[PBEsol] HfSiC2 (Pmc21): atomic volume = 12.6 Å³ per atom